DFT results

formula & functional & work of separation [J/m^2] & minimum atom–atom distance between film and substrate [angstrom] & Φ(film) − Φ(substrate) [eV] \\
\hline
P-6m2 TaN(11-20) on Pbcn Mo2C(010) & r2SCAN+rVV10 & 4.84 & 2.06 & 0.45 \\